compound & space group & system & method & remark & principal ⁷³Ge hyperfine value (smallest in size) [MHz] & principal ⁷³Ge hyperfine value (middle in size) [MHz] & principal ⁷³Ge hyperfine value (largest in size) [MHz] \\
\hline
diamond-cubic Ge & Fd-3m & N on Ge's site next to Si on Ge's site, at the measured lattice, charge 0, spin 1/2, about Cs symmetry, nucleus: Ge with 4 Ge at 2.45 Å, 6.16 Å from the atom with the most spin & HSE06 & the isotropic part lacks core polarization & -8.39 & -8.70 & -11.8 \\